* Al replacing Co at the Σ3 (112)[1-10] symmetrical tilt grain boundary in C1 CoSi2, substituting for Co 1.1 Å from the boundary plane, one solute atom per 1.04 nm²: r²SCAN (remark: not checked against measurements) solute binding energy relative to a substitutional site in bulk CoSi2, negative if bound -0.59 eV
* C occupying an interfacial Si site in the coincidence-matched Si-terminated CoSi2(111)/N-terminated WC-type TaN(0001) heterostructure, substituting on the most compressed Si site, one solute atom per 0.86 nm², matched at 7:12 surface cells, rotated by 10.9°, TaN strained by -2.2% and -2.2%: r²SCAN (remark: not checked against measurements; an idealized interface, with no sites tried inside the TaN; a lower structure may exist; the clean interface may be only metastable; the solute relaxes over 1 Å off that site) solute binding energy relative to a substitutional site in bulk CoSi2, negative if bound -1.03 eV
* Cl substituting for Si at the coincidence interface of Si-terminated CoSi2(111) with N-terminated wurtzite AlN(000-1), substituting on the most open Si site, one solute atom per 1.10 nm², matched at 9:13 surface cells, rotated by 13.9°, AlN strained by 0.7% and 0.7%: r²SCAN (remark: not checked against measurements; an idealized interface, with no sites tried inside the AlN; may not be fully relaxed) solute binding energy relative to a substitutional site in bulk CoSi2, negative if bound -1.32 eV
* P substituting for Si at the coincidence interface of Si-terminated CoSi2(111) with β-Si3N4(0001), substituting on the most open Si site, one solute atom per 0.49 nm², matched at 4:1 surface cells, rotated by 0°, Si3N4 strained by -1.2% and -1.2%: r²SCAN (remark: not checked against measurements; an idealized interface, with no sites tried inside the Si3N4) solute binding energy relative to a substitutional site in bulk CoSi2, negative if bound 0.03 eV